First-principles data

LaRuGe (P4/nmm, no. 129) by DFT-r2SCAN -> rms displacement at 298 K (La, c) 0.094 Å, rms displacement at 298 K (La, perpendicular to c) 0.091 Å, rms displacement at 298 K (Ru, c) 0.107 Å, rms displacement at 298 K (Ru, perpendicular to c) 0.070 Å, rms displacement at 298 K (Ge, c) 0.104 Å, rms displacement at 298 K (Ge, perpendicular to c) 0.079 Å
BaV3O8 (P21/m, no. 11) by r²SCAN+U -> rms displacement at 298 K (O, a) 0.120 Å, rms displacement at 298 K (O, b) 0.124 Å, rms displacement at 298 K (O, c) 0.127 Å
Na3FeS3 (P21/c, no. 14) by DFT-r2SCAN -> rms displacement at 298 K (S, a) 0.143 Å, rms displacement at 298 K (S, b) 0.127 Å, rms displacement at 298 K (S, c) 0.142 Å
lanthanum oxyiodide (LaOI) (P4/nmm, no. 129) by r²SCAN+rVV10 -> rms displacement at 298 K (La, c) 0.103 Å, rms displacement at 298 K (La, perpendicular to c) 0.075 Å, rms displacement at 298 K (O, c) 0.112 Å, rms displacement at 298 K (O, perpendicular to c) 0.083 Å, rms displacement at 298 K (I, c) 0.114 Å, rms displacement at 298 K (I, perpendicular to c) 0.112 Å